Pt<sub>2</sub>Sc<sub>2</sub>Ge<sub>3</sub> (Cmcm)
functional: r2SCAN
nearest-neighbour Ge–Ge distance: 2.39 Å
minimum platinum–germanium bond distance d<sub>min</sub>: 2.43 Å
minimum scandium–germanium bond distance d<sub>min</sub>: 2.87 Å

AmRa<sub>2</sub>S<sub>6</sub> (P4<sub>2</sub>/nmc)
functional: r²SCAN+rVV10
nearest-neighbour S–S distance: 2.06 Å
minimum americium–sulfur bond distance d<sub>min</sub>: 2.77 Å
minimum radium–sulfur bond distance d<sub>min</sub>: 3.30 Å

Sm2ReC2 (Pnma)
functional: r2SCAN
minimum rhenium–carbon bond distance d<sub>min</sub>: 1.90 Å
minimum samarium–carbon bond distance d<sub>min</sub>: 2.55 Å

HgIF (P2<sub>1</sub>/m)
functional: r²SCAN+rVV10
minimum mercury–fluorine bond distance d<sub>min</sub>: 2.24 Å
minimum mercury–iodine bond distance d<sub>min</sub>: 2.81 Å

SmCoSi3 (I4mm)
functional: r2SCAN
minimum cobalt–silicon bond distance d<sub>min</sub>: 2.23 Å
minimum samarium–silicon bond distance d<sub>min</sub>: 2.98 Å

InFr<sub>3</sub>Sb<sub>2</sub> (Ibam)
functional: r²SCAN+rVV10
minimum indium–antimony bond distance d<sub>min</sub>: 2.93 Å
minimum francium–antimony bond distance d<sub>min</sub>: 3.80 Å

PdRb<sub>2</sub>CsCl<sub>5</sub> (P4/mbm)
functional: r²SCAN+rVV10
minimum palladium–chlorine bond distance d<sub>min</sub>: 2.31 Å
minimum rubidium–chlorine bond distance d<sub>min</sub>: 3.21 Å
minimum cesium–chlorine bond distance d<sub>min</sub>: 3.71 Å

Nb<sub>4</sub>CsBr<sub>11</sub> (Pmma)
functional: r²SCAN+rVV10
minimum niobium–bromine bond distance d<sub>min</sub>: 2.55 Å
minimum cesium–bromine bond distance d<sub>min</sub>: 3.66 Å

Ga<sub>4</sub>RuCo<sub>3</sub> (Pmmm)
functional: r2SCAN
minimum cobalt–gallium bond distance d<sub>min</sub>: 2.45 Å
minimum ruthenium–gallium bond distance d<sub>min</sub>: 2.51 Å

Ba3Au4Sn2 (C2/m)
functional: r2SCAN
minimum gold–tin bond distance d<sub>min</sub>: 2.72 Å
minimum barium–gold bond distance d<sub>min</sub>: 3.55 Å

InAu<sub>8</sub>Ge<sub>2</sub> (C2/m)
functional: r2SCAN
minimum gold–germanium bond distance d<sub>min</sub>: 2.66 Å
minimum gold–indium bond distance d<sub>min</sub>: 2.76 Å
nearest-neighbour Au–Au distance: 2.85 Å

Al<sub>2</sub>ZnAu<sub>2</sub>Ca (P-3m1)
functional: r2SCAN
minimum gold–aluminum bond distance d<sub>min</sub>: 2.53 Å
minimum zinc–aluminum bond distance d<sub>min</sub>: 2.83 Å
minimum calcium–gold bond distance d<sub>min</sub>: 3.26 Å

Sn<sub>3</sub>CoTi<sub>5</sub> (P6<sub>3</sub>/mcm)
functional: r2SCAN
minimum titanium–cobalt bond distance d<sub>min</sub>: 2.50 Å
nearest-neighbour Ti–Ti distance: 2.74 Å
minimum titanium–tin bond distance d<sub>min</sub>: 2.81 Å

Cr2P5O15 (P2/c)
functional: r²SCAN+U
minimum phosphorus–oxygen bond distance d<sub>min</sub>: 1.48 Å
minimum chromium–oxygen bond distance d<sub>min</sub>: 1.96 Å

Pb<sub>3</sub>O<sub>5</sub> (Cmce)
functional: r2SCAN
minimum lead–oxygen bond distance d<sub>min</sub>: 2.06 Å

SrCa2SnSe4 (P2/m)
functional: r²SCAN+rVV10
minimum calcium–selenium bond distance d<sub>min</sub>: 2.96 Å
minimum tin–selenium bond distance d<sub>min</sub>: 3.05 Å
minimum strontium–selenium bond distance d<sub>min</sub>: 3.07 Å

AgCuZnSiTe4 (I-4)
functional: r²SCAN+rVV10
minimum copper–tellurium bond distance d<sub>min</sub>: 2.55 Å
minimum silicon–tellurium bond distance d<sub>min</sub>: 2.55 Å
minimum zinc–tellurium bond distance d<sub>min</sub>: 2.68 Å
minimum silver–tellurium bond distance d<sub>min</sub>: 2.72 Å

C<sub>11</sub>H<sub>9</sub>F<sub>2</sub>NO<sub>2</sub> (P-1)
functional: r²SCAN+rVV10
minimum hydrogen–nitrogen bond distance d<sub>min</sub>: 1.02 Å
minimum carbon–hydrogen bond distance d<sub>min</sub>: 1.08 Å
minimum carbon–oxygen bond distance d<sub>min</sub>: 1.22 Å
minimum carbon–nitrogen bond distance d<sub>min</sub>: 1.36 Å
minimum carbon–fluorine bond distance d<sub>min</sub>: 1.37 Å
nearest-neighbour C–C distance: 1.38 Å

Co<sub>3</sub>AsO<sub>8</sub> (C2/m)
functional: r²SCAN+U
minimum arsenic–oxygen bond distance d<sub>min</sub>: 1.84 Å
minimum cobalt–oxygen bond distance d<sub>min</sub>: 1.85 Å

CoFeY (P-6m2)
functional: r2SCAN
minimum iron–cobalt bond distance d<sub>min</sub>: 2.21 Å
minimum yttrium–cobalt bond distance d<sub>min</sub>: 3.05 Å

Pt<sub>5</sub>VGe (P4/mmm)
functional: r2SCAN
minimum platinum–germanium bond distance d<sub>min</sub>: 2.53 Å
nearest-neighbour Pt–Pt distance: 2.75 Å
minimum vanadium–platinum bond distance d<sub>min</sub>: 2.75 Å

RuPuB<sub>4</sub> (Cmmm)
functional: r2SCAN
nearest-neighbour B–B distance: 1.73 Å
minimum ruthenium–boron bond distance d<sub>min</sub>: 2.26 Å
minimum plutonium–boron bond distance d<sub>min</sub>: 2.65 Å

GaMgSc<sub>2</sub> (Fm-3m)
functional: r2SCAN
minimum scandium–gallium bond distance d<sub>min</sub>: 2.97 Å
minimum scandium–magnesium bond distance d<sub>min</sub>: 2.97 Å

LiBa2LaTe4 (P2/m)
functional: r²SCAN+rVV10
minimum lithium–tellurium bond distance d<sub>min</sub>: 3.19 Å
minimum lanthanum–tellurium bond distance d<sub>min</sub>: 3.21 Å
minimum barium–tellurium bond distance d<sub>min</sub>: 3.45 Å